Calculated properties

first transition state (TS1) in the aqueous reaction of H2O with SiH2(GeH3)-GeH3 (SiGe model cluster, Si-Ge bond cleavage), 3 further explicit waters, in pure water, associative path; at this point: Si-O forms and 2 H transfers by ωB97M-V/SMD//B3LYP-D4 → Wiberg bond index of the Si–Ge bond to the leaving group 0.95, IAO partial charge of the central Si 0.61 e, IAO-derived partial atomic charge on the Ge being displaced 0.17 e, Wiberg bond order of the Si–O bond being formed 0.41
first intermediate for Si-Ge bond breaking with aqueous OH⁻ as the etching species (SiGe represented by the Si(GeH3)(OH)2-GeH3 cluster), 3 further explicit waters, etchant at 1 mol/L, associative path; at this point: adduct by ωB97M-V/SMD//B3LYP-D4 → Wiberg bond index of the Si–Ge bond to the leaving group 0.70, IAO partial charge of the central Si 1.29 e, IAO-derived partial atomic charge on the Ge being displaced -0.01 e
the first transition state in the aqueous cleavage of the Si-Ge bond of SiH2(GeH3)-GeH3 (a cluster model of SiGe) by H2F3⁻, 3 further explicit waters, etchant at 1 mol/L, associative path; at this point: Si-F forms and 2 H transfers by ωB97M-V/SMD//B3LYP-D4 → Wiberg bond index of the Si–Ge bond to the leaving group 0.98, IAO partial charge of the central Si 0.48 e, IAO-derived partial atomic charge on the Ge being displaced 0.20 e, Wiberg bond order of the Si–F bond being formed 0.18
the second transition state in the aqueous cleavage of the Si-Ge bond of Si(OSiH3)3-GeH3 (a cluster model of SiGe under its native oxide) by F⁻, 3 further explicit waters, etchant at 1 mol/L, associative path; at this point: Si-Ge breaks by ωB97M-V/SMD//B3LYP-D4 → Wiberg bond index of the Si–Ge bond to the leaving group 0.33, IAO partial charge of the central Si 1.85 e, IAO-derived partial atomic charge on the Ge being displaced -0.25 e